DFT results

Bi_4 on single-layer WSe2, lowest flat-lying form by r²SCAN+rVV10 (remark: the flat form isn't level) -> Hirshfeld-partitioned net spin moment on the supported cluster 0.1 μB